DFT results

DFT-r2SCAN run on Co8Al20O in #187, non-spin-polarized finished: density = 4.42 g/cm³, cohesive energy = 4.33 eV/atom, states at Fermi level = 0.472 per eV per atom
DFT-r2SCAN run on Sc6Rh2Al (101) surface in #71 finished: work function = 3.56 eV
RPBE run on Fe4CoSiB2 (001) surface in #140 finished: adsorption energy of H by RPBE = -0.29 eV, adsorption energy of S by RPBE = -2.11 eV, adsorption energy of H less that of S by RPBE = 1.82 eV
DFT (LDA) run on PbGe7 (211) surface in #215 finished: surface energy = 0.87 J/m²
DFT-r2SCAN run on Cu6Sn5 in C2/c, (100) surface finished: work function = 4.53 eV
the study of a defect (r²SCAN, against HSE06's band edges) run on La4Bi2O9 in #1, magnesium in an interstitial position finished: defect's formation energy in mid-gap, under the growth that favours it = 1.37 eV, interstitial's formation energy in mid-gap, from its element = -2.26 eV
DFT-r2SCAN run on CeNi4Al in #65 (remark: the magnetic order is undecided) finished: largest atomic moment = 0.34 μB, magnetisation = 0.05 T, size of the spin polarisation at Fermi level = 39 %, lead of parallel spins over the best other order = 1 meV per magnetic atom
r²SCAN+rVV10 run on HfAl2Ge (110) surface in #139 finished: work function = 4.15 eV
r²SCAN+U+rVV10 run on orthorhombic perovskite calcium titanium oxide finished: shear modulus = 114 GPa, Young's modulus = 286 GPa; vs measured: shear modulus 104 GPa (perovskite)
r²SCAN+rVV10 run on α-KHF2 in I4/mcm finished: magnetic moment = 0.00 μB per atom
DFT-r2SCAN run on Ho3HfRh4 in #123 (remark: 4f moments left out) finished: magnetic moment = 0.00 μB per atom
DFT-HSE06 run on La2W2O9 in P-1 finished: calculated band gap = 4.48 eV